rutile stannic oxide, substitutional magnesium on the tin site (Mg(Sn)), charge state -1, 1 unpaired electron | DFT-PBEsol (remark: sensitive to a small gap between the defect's levels) | on-site force constant of Mg (softest direction) 6.7 eV/Å² | on-site force constant of Mg (intermediate direction) 8.4 eV/Å² | on-site force constant of Mg (stiffest direction) 11.3 eV/Å²